Computed values

LiScO2 (space group I4_1/amd, tetragonal) was studied in the Bethe-Salpeter equation (on r2SCAN's bands), where its binding energy of the lowest singlet exciton by the Bethe-Salpeter equation equals 0.524 eV, its separation of the first bright exciton from the lowest singlet equals 239 meV and its height of the lowest singlet exciton above the lowest triplet equals 31.4 meV.
Within r2SCAN+rVV10, NaPF6 (space group R-3, rhombohedral) (remark: without LO-TO splitting) is found to have a top optical phonon of 909 cm-1.
ZrBr4 (space group I4/mmm, tetragonal) was studied in DFT (r2SCAN), where its electronic permittivity equals 4.79.
La3Th (space group Pmmm, orthorhombic) was studied in DFT (r2SCAN), where its energy of formation equals 0.0 eV/atom.
Within DFT (r2SCAN), BaBeGeO4 (space group Cm, monoclinic) is found to have a volume of 14 Å³/atom.
Zr2TiGeO8 (space group Cmm2) was studied in DFT (r2SCAN), where its net moment equals 0.0 μB/atom.
KCrTe3 (space group Cmcm, orthorhombic) was studied in r2SCAN+rVV10 (remark: the magnetic order is undecided), where its largest atomic moment equals 3.07 μB, its magnetisation equals 0.22 T, its size of the spin polarisation at Fermi level equals 78 % and its lead of parallel spins over the best other order equals 0.0 meV per magnetic atom.
Within HSE06+D3, NH4GaBr4 (space group I4_1/a, tetragonal) is found to have an energy of formation of -0.8 eV/atom.